Compound, Space group, Case, Functional, Debye temperature from elastic constants [K]
SrIn2CdCl6, R3, -, r²SCAN, 120.5
Hf11Mo, Immm, -, GGA-PBEsol, 198.8
Ca2SbH, P4/nmm, -, r²SCAN, 350.0
WRhNi2, I4/mmm, -, GGA-PBEsol, 424.7
Rb2O, Pnma, -, GGA-PBEsol, 169.8
La5P4S, Immm, -, GGA-PBEsol, 329.1
Ta11Mo, Immm, -, GGA-PBEsol, 264.8
Sr4Pt3P, Pmm2, -, HSE06, 201.3
MoPdTe4, P21/c, -, GGA-PBEsol, 282.6
Hf3Zr2In3, Immm, at the lattice parameters of Hf3Ti2In3, GGA-PBEsol, 270.2
InB4Sb5, Imm2, -, PET-OMat-S (machine-learned potential), 347.4
Sr2ZrPbO6, C2/m, -, GGA-PBEsol, 431.4
CdGeTeO6, P312, -, r²SCAN, 454.5
Ti2NbAl, P4/mmm, at the lattice parameters of Ti2MoAl, r²SCAN, 434.6
CsRb3S2, P-4m2, -, vdW-DF-C09, 139.7
CdBe4S2Se3, I-4m2, -, GGA-PBEsol, 398.1